## Be2Cd3SSe4 [I-4m2], (001)-plane biaxial strain: +3%
PET-OMat-S+D3(BJ) (machine-learned potential) results
ΔE vs. the undeformed cell: 8.067 meV atom⁻¹
average in-plane stress (tensile positive): 1.886 GPa

## GaIn3N2Sb2 [Pm], +2.4% uniaxial deformation along [001], cell otherwise fixed
PBEsol results
remark: doubtful
ΔE vs. the undeformed cell: 3.392 meV atom⁻¹

## Co7Pt [Fm-3m], (001)-plane biaxial strain: +1%
PBEsol results
remark: doubtful
ΔE vs. the undeformed cell: 1.957 meV atom⁻¹

## Be2Zn2STe3 [R3m], strained +1.12% in shear between [11-20] and [0001]
PBEsol results
ΔE vs. the undeformed cell: 0.256 meV atom⁻¹
shearing stress (τ): 0.322 GPa

## C5FeO5 [C2/c], (001)-plane biaxial strain: +1%
r2SCAN+D3(BJ) results
ΔE vs. the undeformed cell: 0.152 meV atom⁻¹
average in-plane stress (tensile positive): 0.149 GPa

## WPd2Pt [I4/mmm], (001)-plane biaxial strain: +1.5%
MACE-MPA-0 (machine-learned potential) results
ΔE vs. the undeformed cell: 7.001 meV atom⁻¹
average in-plane stress (tensile positive): 4.654 GPa

## RuWMoO8 [Cm], (100)-plane biaxial strain: -1.5%
PBEsol results
remark: doubtful
ΔE vs. the undeformed cell: 9.565 meV atom⁻¹

## Sr2Zn2As3 [C2/m], (001)-plane biaxial strain: -3.6%
PET-OMAD-S (machine-learned potential) results
ΔE vs. the undeformed cell: 19.89 meV atom⁻¹
average in-plane stress (tensile positive): -3.954 GPa

## Hf3ZrPd4Ge4 [Cm], under uniaxial strain of +1% in the [100] direction
PET-OMat-S (machine-learned potential) results
ΔE vs. the undeformed cell: 0.729 meV atom⁻¹
uniaxial normal stress (compression negative): 1.341 GPa

## WCo7 [Fm-3m], (001)-plane biaxial strain: +2%
PET-OMat-S (machine-learned potential) results
ΔE vs. the undeformed cell: 6.654 meV atom⁻¹
average in-plane stress (tensile positive): 4.531 GPa

## Rb2MnBr4 [Fmmm], under uniaxial strain of -2% in the [001] direction
SevenNet-l3i5 (machine-learned potential) results
ΔE vs. the undeformed cell: 1.205 meV atom⁻¹
uniaxial normal stress (compression negative): -0.551 GPa

## GaSbO4 [C2/m], strained +1.5% in shear between [010] and [001]
r2SCAN results
ΔE vs. the undeformed cell: 0.497 meV atom⁻¹
shearing stress (τ): 0.780 GPa